Within r²SCAN with HSE06 band edges, N on S's site in LaCuTeS in P21/c is found to have a transition level above valence band (0/-1) of 0.01 eV and a transition level below conduction band (0/-1) of 1.05 eV. A random alloy of Co0.75Zn0.25TiO3 in R-3 was studied in HSE, where its calculated band gap equals 3.66 eV. A neutral Cu vacancy (V_Cu) in intermetallic CuAu3 in Pm-3m (Cu-rich) was studied in r²SCAN, where its formation energy equals 0.30 eV. Ca2MgI6 (calcium magnesium iodide) in P-31m was studied in r²SCAN+rVV10, where its exfoliation energy equals 10.5 meV/Å², its exfoliation energy equals 58 meV/atom and its exfoliation energy from a better stacking equals 10.7 meV/Å². Within r²SCAN, a dilute Ru solute in Rh in Fm-3m (remark: it replaces Rh) is found to have a heat of solution from its element of 0.05 eV, a heat of solution at saturation of 0.07 eV, a change of volume of -0.2 Å³ per solute atom and a strongest binding with a neighbouring vacancy of -0.06 eV. Within r²SCAN+U, the (110) surface of Na2VO(P2O7) in P21/c (ending in O over O and O, from the bulk band edges) is found to have an ionization potential of 7.20 eV. A (010)-oriented surface of intermetallic Ba2MgBi2 in Cmc21 (top layer Ba, then Bi, from the bulk band edges) was studied in r²SCAN+rVV10, where its ionization potential equals 3.00 eV. The F–Al complex (F_O–Al_Hf) in ferroelectric orthorhombic HfO2 was studied in HSE (remark: the host may rearrange around Al_Hf–F_O(+2)), where its net spin moment (charge +2) equals 2 μB. Within r²SCAN, the (001) surface of L10 CoPt in P4/mmm (ending in Co over Pt) is found to have a work function of 4.40 eV. A (1110)-oriented surface of Mg5TeSe4 in I-4m2 (top layer Mg5TeSe4, then Mg5TeSe4, from the bulk band edges) was studied in r²SCAN+rVV10, where its ionization potential equals 5.87 eV. A (010)-oriented surface of CrB (chromium boride) in Cmcm (top layer Cr, then B) was studied in r²SCAN, where its moment within spheres of topmost atoms (Cr) equals 2.28 μB. Within HSE, a (011)-oriented surface of MnCrO4 (manganese chromium oxide) in Cmcm (top layer 4 O, then Cr, from the bulk band edges) is found to have an electron affinity of 5.62 eV.